{"compound": "rhombohedral Rb-K-In-Pb compound Rb2K3InPb8", "space_group": "R-3m", "method": "r²SCAN", "hole mass (in the ab plane) [m_e]": 0.11, "hole mass (along c) [m_e]": 3.7}
{"compound": "tetragonal LaSnSb2 (lanthanum tin antimonide)", "space_group": "P4/mmm", "method": "r2SCAN+rVV10", "permittivity at 633 nm (ε1)": -9.2, "permittivity at 633 nm (ε2)": 18}
{"compound": "orthorhombic Sc-Zn-In compound ScZnIn", "space_group": "Imm2", "method": "r²SCAN", "states at the Fermi level [per eV per atom]": 0.49}
{"compound": "orthorhombic Nd2ThS5 (neodymium thorium sulfide)", "space_group": "Pnma", "method": "r²SCAN", "volume [Å³ per atom]": 23.7}
{"compound": "FeSi-type OsSi", "space_group": "P213", "method": "r²SCAN", "nearest neighbours (Os–Si) [Å]": 2.37}
{"compound": "triclinic Cr3Nb5Se20 (chromium niobium selenide)", "space_group": "P1", "method": "r2SCAN+rVV10", "calculated band gap [eV]": 0.00}
{"compound": "tetragonal Ba4BiTe2Cl", "space_group": "I4/mmm", "method": "r2SCAN shifted to the HSE06 gap+SOC", "refractive index at 589 nm (across c)": 2.78, "refractive index at 589 nm (along c)": 2.62}
{"compound": "orthorhombic Y-Cu-Au compound Y6Cu5Au", "space_group": "Cmmm", "method": "r²SCAN", "interband ε2 (3 eV)": 6.1, "interband ε2 (5 eV)": 8.4}
{"compound": "rhombohedral Ti(SO4)2", "space_group": "R3", "method": "r²SCAN", "density [g/cm³]": 2.66}
{"compound": "orthorhombic SrSmCuSe3 (strontium samarium copper selenide)", "space_group": "Cmcm", "method": "r2SCAN+rVV10", "remark": "4f levels left out", "energy above hull [meV/atom]": 0.0, "density [g/cm³]": 6.02}
{"compound": "monoclinic PdAu2Sn2Sb2 (palladium gold tin antimonide)", "space_group": "C2/m", "method": "r²SCAN", "reflectance (450 nm) [%]": 71, "reflectance (550 nm) [%]": 70, "reflectance (633 nm) [%]": 69, "reflectance (650 nm) [%]": 69}
{"compound": "hexagonal YbFe6Ge6 (ytterbium iron germanide)", "space_group": "P6/mmm", "method": "r²SCAN", "reflectance (450 nm) [%]": 46, "reflectance (550 nm) [%]": 51, "reflectance (633 nm) [%]": 52, "reflectance (650 nm) [%]": 52}
{"compound": "monoclinic Tl2Sr2US6 (thallium strontium uranium sulfide)", "space_group": "C2/m", "method": "r2SCAN+rVV10", "hole mass (at 3° from c) [m_e]": 0.72, "hole mass (along b) [m_e]": 1.5, "hole mass (at 3° from the normal to the bc plane) [m_e]": 3.2}
{"compound": "orthorhombic V-Mn-Al compound V3Mn2Al3", "space_group": "Immm", "method": "r²SCAN", "nearest neighbours (V–Mn) [Å]": 2.55, "nearest neighbours (Mn–Al) [Å]": 2.57, "nearest neighbours (V–V) [Å]": 2.67, "nearest neighbours (Al–Al) [Å]": 2.68}
{"compound": "orthorhombic CaAg2SnS4 (calcium silver tin sulfide)", "space_group": "I222", "method": "r²SCAN", "formation energy [eV per atom]": -0.80}
{"compound": "orthorhombic TaNiAs2 (tantalum nickel arsenide)", "space_group": "Pnma", "method": "r²SCAN", "unscreened plasma energy of free electrons [eV]": 2.77, "least unscreened plasma energy over polarisations [eV]": 2.27, "lowest plasmon [eV]": 20.92, "sunlight absorbed by an opaque piece [%]": 47, "daylight through a 10 nm film [%]": 27, "width of hyperbolic range [eV]": 0.00}
{"compound": "SrMgPt2Ga2", "space_group": "P-3m1", "method": "r²SCAN", "plasma frequency [eV]": 5.92, "rms Fermi velocity [×10⁵ m/s]": 8.68, "resistivity times mean free path [×10⁻¹⁶ Ω m²]": 13.0, "lowest plasma frequency [eV]": 2.86, "highest plasma frequency [eV]": 6.96, "resistivity times mean free path along best axis [×10⁻¹⁶ Ω m²]": 9.63}
{"compound": "monoclinic Ca-Sc-Ga compound CaSc5Ga6", "space_group": "C2/m", "method": "r²SCAN", "field gradient Vzz (Ca) [×10²¹ V/m²]": -0.92, "field gradient's asymmetry (Ca)": 0.78, "quadrupole coupling size (Ca) [MHz]": 0.903, "highest NQR line (Ca) [MHz]": 0.181}
{"compound": "trigonal Cs2CeGdS4 (cesium cerium gadolinium sulfide)", "space_group": "P-3m1", "method": "HSE", "calculated band gap [eV]": 2.76}
{"compound": "monoclinic Co-Ir compound Co2Ir", "space_group": "C2/m", "method": "r²SCAN", "nearest neighbours (Co–Ir) [Å]": 2.53}
{"compound": "tetragonal Y-Mg-Pt compound YMg2Pt2", "space_group": "I4/mmm", "method": "r²SCAN", "states at the Fermi level [per eV per atom]": 0.45}
{"compound": "orthorhombic CaYb2O4 (calcium ytterbium oxide)", "space_group": "Pnma", "method": "r²SCAN", "electrons per atom (filled shells, Yb 5d)": 1.2, "band centre from the valence band top (filled shells, Yb 5d) [eV]": -3.26, "electrons per atom (filled shells, Yb 4f)": 13.1, "band centre from the valence band top (filled shells, Yb 4f) [eV]": -1.57, "electrons per atom (filled shells, O 2p)": 5.0, "band centre from the valence band top (filled shells, O 2p) [eV]": -2.61}
{"compound": "CaVRh2", "space_group": "P4/mmm", "method": "r²SCAN", "resistivity times mean free path along worst axis [×10⁻¹⁶ Ω m²]": 20.1, "spin polarisation of current [%]": -34}
{"compound": "tetragonal Sc-Zr-Ni-Bi compound Sc4ZrNi2Bi", "space_group": "I4/mcm", "method": "r²SCAN", "nearest neighbours (Ni–Ni) [Å]": 2.67, "nearest neighbours (Sc–Ni) [Å]": 2.71, "nearest neighbours (Zr–Ni) [Å]": 2.71, "nearest neighbours (Sc–Bi) [Å]": 3.07}